* CTe [P213, no. 198]: rVV10 D_calc 5.492 g cm⁻³, average nearest-neighbor distance 2.222 Å, cell parameter a 5.527 Å, mean distance between the Te site and its first-shell neighbors 2.222 Å
* MgHg3Ir2Cu6 [R3m, no. 160]: r2SCAN D_calc 12.82 g cm⁻³, average nearest-neighbor distance 2.601 Å, cell parameter a 4.868 Å, c-axis length 26.35 Å, average distance between Mg and its 16 nearest neighbours 2.965 Å, average distance between Hg and its 16 nearest neighbours 3.000 Å
* CdZn5S4Te2 [P3m1, no. 156]: r2SCAN D_calc 4.892 g cm⁻³, average nearest-neighbor distance 2.415 Å, cell parameter a 4.015 Å, c-axis length 20.01 Å, Cd-site bond length averaged over the 4 nearest neighbours 2.741 Å
* Sc4Au4Sn3Ge [P-43m, no. 215]: r2SCAN D_calc 8.806 g cm⁻³, average nearest-neighbor distance 2.757 Å, cell parameter a 6.410 Å, average distance between Sn and its 4 nearest neighbours 2.795 Å, average distance between Ge and its 4 nearest neighbours 2.718 Å
* Ir4Tl4AlB [C2/m, no. 12]: r2SCAN D_calc 15.13 g cm⁻³, average nearest-neighbor distance 2.421 Å, cell parameter a 6.689 Å, lattice parameter b 8.675 Å, c-axis length 6.755 Å, ∠(a, c) of the conventional cell 114.6 degrees
* Y4Rh4PbSi3 [I4mm, no. 107]: r2SCAN D_calc 7.357 g cm⁻³, average nearest-neighbor distance 2.657 Å, cell parameter a 5.880 Å, c-axis length 13.82 Å, average distance between Si and its 4 nearest neighbours 2.463 Å, average distance between Pb and its 4 nearest neighbours 2.762 Å
* Cd3ZnHgSe3Te2 [Cm]: r2SCAN D_calc 6.076 g cm⁻³, average nearest-neighbor distance 2.622 Å, cell parameter a 22.93 Å, lattice parameter b 4.382 Å, c-axis length 6.186 Å, ∠(a, c) of the conventional cell 105.6 degrees
* MgPtIn [F-43m, no. 216]: r2SCAN D_calc 8.798 g cm⁻³, average nearest-neighbor distance 2.736 Å, cell parameter a 6.319 Å, Pt-site bond length averaged over the 8 nearest neighbours 2.736 Å
* NbTi2Ru [P4/mmm, no. 123]: r2SCAN D_calc 7.540 g cm⁻³, average nearest-neighbor distance 2.702 Å, cell parameter a 3.075 Å, c-axis length 6.748 Å, Nb-site bond length averaged over the 12 nearest neighbours 2.933 Å
* GeC3 [Imm2]: r2SCAN D_calc 5.196 g cm⁻³, average nearest-neighbor distance 1.638 Å, cell parameter a 2.844 Å, lattice parameter b 9.673 Å, c-axis length 5.049 Å, average distance between Ge and its 4 nearest neighbours 1.951 Å
* SrNb2Au2 [I4/mmm]: r2SCAN (remark: doubtful) D_calc 10.01 g cm⁻³
* LaScSi [P4/nmm, no. 129]: r2SCAN D_calc 4.626 g cm⁻³, average nearest-neighbor distance 2.973 Å, cell parameter a 4.367 Å, c-axis length 7.977 Å, Sc-site bond length averaged over the 8 nearest neighbours 2.961 Å
* Rb2Mg2SbBi [P4mm, no. 99]: r2SCAN D_calc 4.348 g cm⁻³, average nearest-neighbor distance 3.221 Å, cell parameter a 4.929 Å, c-axis length 8.649 Å, Rb-site bond length averaged over the 13 nearest neighbours 3.996 Å
* FrZnI3 [P63/mmc, no. 194]: HSE06 D_calc 5.261 g cm⁻³, average nearest-neighbor distance 3.125 Å, cell parameter a 8.351 Å, c-axis length 6.995 Å, average distance between Zn and its 6 nearest neighbours 2.862 Å
* Li2InYSe4 [P2/m]: r2SCAN D_calc 4.929 g cm⁻³, average nearest-neighbor distance 2.793 Å, cell parameter a 6.905 Å, lattice parameter b 3.995 Å, c-axis length 6.908 Å, ∠(a, c) of the conventional cell 109.4 degrees
* SrCdAsI [R-3m, no. 166]: r2SCAN+D3(BJ) D_calc 5.172 g cm⁻³, average nearest-neighbor distance 2.977 Å, cell parameter a 4.509 Å, c-axis length 43.97 Å, Cd-site bond length averaged over the 4 nearest neighbours 2.757 Å